First-principles data

LDA run on Hg7PbSSe7 (space group P3m1) (remark: doubtful: it includes the strain energy of another functional's geometry) finished: formation energy = -0.2 eV per atom
GGA-PBEsol run on Pt10PrLa (space group Immm) finished: total magnetic moment per atom = 0.2 Bohr magnetons per atom
PET-MAD-S 1.6 (machine-learned potential) run on Sb2AlAs3 (space group P-3m1) finished: volume per atom = 22 Å^3/atom
GGA-PBEsol run on CaRbCsH4 (space group I4mm), +3% shear strain between [100] and [001] finished: static dielectric constant κ = 9
r²SCAN run on Al2ZnNi5 (space group Cmmm) finished: length of lattice vector a = 6.678 angstrom, cell parameter along the b axis = 7.346 angstrom, length of lattice vector c = 3.673 angstrom, theoretical density = 7.607 g/cm³, avg. NN distance r_NN = 2.447 angstrom
rVV10 run on carbon dioxide (space group R-3c), at 2 GPa finished: softest optical mode frequency at q = 0 (negative if unstable) = 46.17 1/cm
r²SCAN run on SnTi2Ca2SiO10 (space group C2), +2.25% biaxial strain in the (010) plane, other dimensions held finished: theoretical band-gap energy = 3.0 eV
PET-MAD-S 1.6 (machine-learned potential) run on Zn3Hg2S5 (space group R3m) finished: softest optical mode frequency at q = 0 (negative if unstable) = 17.75 1/cm, direction-averaged lattice contribution to the thermal conductivity at 300 K = 1.065 W/mK, κ_L perpendicular to c at 300 K = 1.445 W/mK, c-axis lattice thermal conductivity at 300 K = 0.306 W/mK, direction-averaged lattice contribution to the thermal conductivity at 300 K with every element isotopically pure = 1.087 W/mK
r²SCAN run on RhIr5Si4 (space group C2/m), +2.4% biaxial strain in the (001) plane finished: softest optical mode frequency at q = 0 (negative if unstable) = 70.49 1/cm
Stillinger-Weber (force field) run on Cd4HgZnTe6 (space group P3m1) finished: Hill shear modulus = 18.99 GPa, modulus of elasticity (Hill average) = 49.89 GPa, elastic stiffness c11 = 73.61 GPa, elastic stiffness c12 = 33.27 GPa, elastic stiffness c13 = 29.02 GPa, elastic stiffness c33 = 72.33 GPa
GGA-PBEsol run on CdSiN2 (space group I-42d), at 15 GPa finished: theoretical band-gap energy = 2.2 eV
LDA run on AlCuNi2 (space group I4/mmm), +1% biaxial strain in the (001) plane, other dimensions held finished: density of electronic states g(E) within roughly 0.2 eV on either side of the Fermi level = 0.314 states/eV per atom, ⟨v_F⟩ = 6.957 10⁵ m/s, elastic strain energy = 2.861 meV/atom, avg. in-plane stress (+ = tension) = 4.154 GPa